With r²SCAN+D3(BJ), we obtain for magnesium iodide (MgI2) in P3m1 an a-axis length of 4.154 angstrom and a unit-cell parameter c of 20.72 angstrom. With r²SCAN, we obtain for Sc2Pd2Ge3(110) in Cmcm (7.8 Å thick film) a mean distance to the closest neighbouring atom of 2.557 angstrom, a slab thickness d between the centres of the outermost atoms of 6.728 angstrom and a minimum interatomic distance of 2.447 angstrom. With r²SCAN, we obtain for LiAlSi2O6(001) in C2/c (7.4 Å thick film) an E_vac − E_VBM of 6.44 eV. Calculations on a sheet of ScInTe3 in Cmc21 (2 layers) with rVV10 yield a hole conductivity effective mass (directional harmonic mean) of 0.216 m0. With HSE, we obtain for a (001)-cut slab of germanium ditelluride (GeTe2) (film thickness ~12 Å) a calculated VBM–CBM gap of 0.76 eV. With GGA-PBEsol, we obtain for the (10-10) surface of Sc4RhPd2Ag in R-3m (5.3 Å film) a surface formation energy of 1.50 J/m^2. Calculations on a neutral vacant Si site (Va_{Si}) (5-fold site) in La2Pt4SnSi3 in P-4m2 (30-atom cell, μi = μi(pure element)) with GGA-PBEsol yield a defect formation energy of 2.94 eV. With MS1, we obtain for TiNiGeSi(100) in Pmn21 (3.8 Å thick film) a work function φ of 4.54 eV. Calculations on a substitutional Sn impurity at the As site (Sn_{As}) in K2CaMgAs2 in P-4m2 (1 out of 8) with MS0 (remark: doubtful: it includes the strain energy of another functional's geometry) yield an energy of substitution of 2.16 eV. Calculations on HfV2O6(110) in C2/m (9.7 Å thick film) with HSE yield an E_vac − E_VBM of 6.62 eV. Calculations on a substitutional Ca impurity at the La site (Ca_{La}) in La2BiO2 in I4/mmm (1 out of 10) with r²SCAN yield a density of electronic states g(E) within roughly 0.4 eV on either side of the Fermi level of 0.163 states/eV per atom. With r²SCAN+rVV10, we obtain for a neutral Zn vacancy in ScZnCrO4 in Imma (28-atom cell) a total magnetization of the cell of 0.000 μ_B. With HSE, we obtain for NbNiSi2(100) in P4/nmm (8.9 Å thick film) (remark: doubtful) a work function φ of 4.61 eV. With r²SCAN, we obtain for a neutral vacant S site (Va_{S}) (site 2 of 4) in Cd4HgS4Se in Cm (30-atom cell, μi = μi(pure element)) a defect formation energy of 3.09 eV. With HSE, we obtain for a substitutional Ca impurity at the Sr site (Ca_{Sr}) (10-fold site) in Sr3AlO4F in I4/mcm (1 out of 12) a calculated largest energy gap near the Fermi level of 5.856 eV and a calculated occupied-unoccupied gap of 5.856 eV. Calculations on a neutral Li interstitial in MgH6Cu3O6Cl2 in P-3m1 (36-atom cell) with r²SCAN yield a largest host-atom relaxation distance of 0.680 angstrom. With r²SCAN, we obtain for Hf3NbN4 in C2/c a mean bond length at the Nb site for 6-fold coordination of 2.308 angstrom. With r²SCAN, we obtain for a substitutional Zn impurity at the Au site (Zn_{Au}) (site 4 of 5) in Sr4Au5Ge3 in Cm (1 out of 15) an a-axis length of 11.13 angstrom, a b-axis length of 4.647 angstrom, a unit-cell parameter c of 11.06 angstrom, a mean dopant-site bond length (CN = 3) of 2.652 angstrom and a relative change in volume per atom of -0.418 %. Calculations on Au6Ag15Zn10Ni2 in Cm (near configuration) with HSE (remark: doubtful: it includes the strain energy of another functional's geometry) yield an energy of the pair relative to the two isolated defects of 0.365 eV. Calculations on Ti4VGe3 in I4/mcm with GGA-PBEsol yield a ΔEf of -0.72 eV atom⁻¹. With rVV10, we obtain for Nb2Mo2O11 in R-3m a bulk modulus B0 of 49 GPa. With vdW-DF3-opt1, we obtain for Hf2GaN in R3m (remark: doubtful: it includes the strain energy of another functional's geometry) a ΔEf of -1.25 eV atom⁻¹. Calculations on In substituting for Si in Ni7Si in Fm-3m (1 in 4) with GGA-PBEsol yield an energy of substitution of 1.95 eV. Calculations on the (100) facet of plutonium oxyfluoride (PuOF) in P4/nmm (5.9 Å thick film) with HSE (remark: doubtful) yield a conduction band minimum below the vacuum level of 1.18 eV.